Relaxed structures from a DFT study of these cases:
- interstitial N in W2C (P-31m)
- a neutral C vacancy in W2C (P-31m); the lowest of the inequivalent C sites
- N trapped at a vacancy of C in W2C (P-31m); the lowest of the inequivalent C sites
- a neutral W vacancy in W2C (P-31m)
- N trapped at a vacancy of W in W2C (P-31m)
- N migration by the interstitial mechanism in W2C (P-31m); at rest N takes a site of C and pushes that atom out

They can include metastable forms, forms that only their symmetry keeps from distorting, and reference structures, such as a clean host or a free molecule. Many lattices were held, and may come from another functional. Learned potentials proposed many of the starting structures, and made any amorphous part.

A supercell (36 C, 1 N and 71 W atoms), relaxed in r2SCAN:
108
Lattice="-10.4679 0 -4.7484 -5.234 9.0655 4.7484 5.234 9.0655 -4.7484" pbc="T T T"
W -6.111 7.543 -8.322
W -3.501 9.074 -8.316
W -6.117 10.539 -8.248
C -2.594 10.559 -7.107
C -5.218 12.085 -7.114
C -7.856 10.556 -6.963
W -6.984 6.042 -5.916
W -4.357 7.553 -5.918
W -6.952 9.025 -5.891
W -1.765 9.049 -5.883
W -4.345 10.579 -5.893
W -6.967 12.136 -5.892
C 0.021 9.115 -4.832
C -7.854 4.528 -4.747
C -2.632 4.522 -4.728
C -5.219 9.058 -4.726
C 5.219 9.074 -4.737
C -7.858 13.617 -4.742
C -2.609 13.612 -4.713
W -6.113 1.589 -3.598
W -8.718 3.012 -3.562
W -11.359 4.528 -3.566
W -6.1 4.532 -3.572
W -0.855 4.54 -3.601
W -8.71 6.028 -3.564
W -3.493 6.042 -3.577
W 1.728 6.076 -3.599
W -11.339 7.55 -3.579
W -6.1 7.547 -3.566
W -0.861 7.559 -3.558
W -8.725 9.062 -3.571
W -3.459 9.057 -3.59
W 1.686 9.113 -3.595
W -0.852 10.545 -3.612
W -11.346 10.57 -3.569
W -6.112 10.584 -3.571
W -8.718 12.103 -3.562
W -3.484 12.114 -3.559
W -11.344 13.589 -3.576
W -6.106 13.607 -3.57
W -0.833 13.567 -3.592
W -8.723 15.11 -3.57
W -3.496 15.136 -3.566
W -6.091 16.634 -3.578
W -3.539 3.054 -3.531
W 1.832 12.082 -3.497
C -10.47 6.039 -2.385
C -5.23 6.034 -2.354
C 0.005 6.034 -2.37
C -2.612 7.548 -2.363
C -7.857 7.554 -2.377
C 2.591 7.564 -2.388
C -13.082 10.573 -2.36
C -7.846 10.575 -2.371
C -2.592 10.578 -2.406
C -10.47 12.091 -2.376
C -5.241 12.087 -2.366
C 0.02 12.078 -2.389
C -10.474 15.109 -2.378
C -5.237 15.117 -2.372
C -7.847 16.628 -2.389
C -5.227 2.945 -2.301
C -2.638 16.659 -2.337
W -1.81 3.008 -1.263
W -6.982 3.032 -1.188
W -9.558 4.536 -1.182
W -4.419 4.505 -1.181
W 0.844 4.517 -1.158
W -7.005 6.033 -1.179
W -1.739 6.032 -1.177
W -12.205 6.052 -1.169
W -4.35 7.55 -1.167
W 0.88 7.528 -1.153
W -9.618 7.557 -1.186
W -12.2 9.061 -1.175
W -6.997 9.05 -1.159
W -1.754 9.08 -1.169
W -9.602 10.579 -1.189
W -4.344 10.568 -1.186
W -12.214 12.102 -1.167
W -6.978 12.096 -1.179
W -1.748 12.107 -1.185
W -9.588 13.604 -1.18
W -4.351 13.603 -1.178
W 0.851 13.603 -1.151
W -6.992 15.098 -1.181
W -1.746 15.126 -1.173
W 0.841 10.59 -1.137
W -4.372 16.588 -1.125
C -2.634 1.534 -0.027
C -2.629 4.499 -0.041
C -5.22 9.046 -0.027
C -10.46 9.09 0.021
C -0.006 9.057 0.004
C -2.617 13.61 0.004
W -8.684 9.076 1.098
W -6.022 10.543 1.15
W -3.486 6.016 1.17
W -6.127 7.562 1.183
W -3.489 9.065 1.178
W -3.474 12.085 1.167
N -7.811 10.569 2.164
C -5.241 6.036 2.363
C -2.622 7.547 2.376
C -5.224 12.097 2.366
W -6.959 9.151 3.547
W -4.375 7.566 3.56
W -4.348 10.578 3.575
